{"compound": "TaIrTe₄ (tantalum iridium telluride)", "space_group": "No. 8", "method": "r²SCAN+rVV10", "bare plasma frequency ω_pl [eV]": 0.80, "v_F,rms [×10⁵ m/s]": 3.07, "ρλ [×10⁻¹⁶ Ω m²]": 246, "minimum plasma energy ħω_p [eV]": 0.57, "plasma frequency along the direction where it is highest [eV]": 1.06, "figure of merit ρλ along the optimal transport axis [×10⁻¹⁶ Ω m²]": 160}
{"compound": "V₈GaC₄", "space_group": "No. 12", "method": "r²SCAN", "bare plasma frequency ω_pl [eV]": 2.34, "v_F,rms [×10⁵ m/s]": 1.84, "ρλ [×10⁻¹⁶ Ω m²]": 18.0, "minimum plasma energy ħω_p [eV]": 1.83, "plasma frequency along the direction where it is highest [eV]": 2.89, "figure of merit ρλ along the optimal transport axis [×10⁻¹⁶ Ω m²]": 11.9}